{"compound": "Au2PdZn", "space_group": "P4/mmm", "method": "PBEsol+SOC", "remark": "doubtful", "mean Fermi speed [10⁵ m/s]": 7.990}
{"compound": "monoclinic SnLi₂Na₂O₄", "space_group": "C2/m", "system": "+1.5% uniaxial strain along [100]", "method": "DFT (LDA)", "volume [Å3/atom]": 12}
{"compound": "tetragonal Pt₂TiMg", "space_group": "P4/mmm", "method": "DFT-r2SCAN", "total magnetic moment per atom [Bohr magnetons per atom]": 0.1}
{"compound": "trigonal B₄N₂PAs", "space_group": "P3m1", "method": "DFT-PBEsol", "C33 [GPa]": 618.0, "C44 [GPa]": 144.4, "Voigt-Reuss-Hill Poisson ratio ν_VRH": 0.209, "theoretical Vickers hardness (H_v, empirical model) [GPa]": 22.26, "aggregate compressional wave velocity V_P [km/s]": 9.977, "polycrystalline transverse sound velocity [km/s]": 6.050}
{"compound": "Fe2AlGe", "space_group": "Fm-3m", "method": "WC", "total magnetic moment per atom [Bohr magnetons per atom]": 0.0}
{"compound": "tetragonal Ga₆HfY", "space_group": "P4/mmm", "method": "DFT-r2SCAN", "remark": "doubtful", "DOS near E_F (about ±0.2 eV) [states/eV per atom]": 0.257}
{"compound": "monoclinic WScSr₂S₃O₃", "space_group": "Cm", "method": "DFT-r2SCAN", "volume [Å3/atom]": 18}
{"compound": "monoclinic Zn₃CdSe₂Te₂", "space_group": "Pm", "system": "-1.2% biaxial strain in the (010) plane", "method": "DFT-r2SCAN", "remark": "without LO-TO splitting", "highest optical phonon frequency at Γ [1/cm]": 215}
{"compound": "hexagonal ZnPbSSe", "space_group": "P6₃mc", "system": "at 3 GPa", "method": "DFT-HSE06", "calculated band gap E_g [eV]": 1.0}
{"compound": "trigonal ScYNa₂S₄", "space_group": "P-3m1", "method": "GW (G₀W₀@r2SCAN)", "calculated band gap E_g [eV]": 3.7}
{"compound": "orthorhombic CdPt₃O₆", "space_group": "Cmmm", "method": "DFT-HSE06", "calculated lowest direct band-gap energy E_dir [eV]": 1.194}
{"compound": "hexagonal NaGeSb", "space_group": "P6₃mc", "system": "-1% biaxial strain in the (0001) plane", "method": "GW (G₀W₀@HSE06)", "calculated lowest direct band-gap energy E_dir [eV]": 1.462}